Simulation summary

1. Cs4NaSnWO3F9 [P21/m]: r2SCAN meta-GGA bulk modulus K 28 GPa
2. Cs2ZnTiSe4 (cesium zinc titanium selenide) [Fddd]: r²SCAN+rVV10 bulk modulus K 19 GPa
3. Sc4SiN3 [P6_3/mmc]: r2SCAN meta-GGA bulk modulus K 165 GPa
4. MoW2Se3S3 [Cmc2_1]: r²SCAN+rVV10 bulk modulus K 56 GPa
5. intermetallic RhIr2 [Immm]: r2SCAN meta-GGA bulk modulus K 349 GPa
6. intermetallic ThRu [Cmcm]: r2SCAN meta-GGA bulk modulus K 120 GPa
7. paraelectric NbLiO3: r2SCAN meta-GGA bulk modulus K 159 GPa; vs experiment: NbLiO3 (R3c): bulk modulus 112 GPa
8. MgRbSiTe3 [C2/m]: r²SCAN+rVV10 bulk modulus K 26 GPa
9. orthorhombic Ba2SiO4 [Pnma]: r2SCAN meta-GGA bulk modulus K 80 GPa
10. Nd4Si4O5N6 [P213]: r2SCAN meta-GGA bulk modulus K 132 GPa
11. TbCoSi3 (terbium cobalt silicide) [I4mm]: r2SCAN meta-GGA bulk modulus K 133 GPa
12. ZrZnK2SeS3 [Cm]: r2SCAN meta-GGA bulk modulus K 43 GPa